HSE06+D3 run on MgSbSe2Cl (P21/m) finished: static permittivity = 12.3
DFT (r2SCAN) run on ScNb3O6 (P6322) finished: static permittivity = 13.8
DFT (r2SCAN) run on WHfCs2B2O9 (P212121) finished: static permittivity = 7.4
r²SCAN+rVV10 run on Zr3SeS5 (P31m) finished: static permittivity = 31.1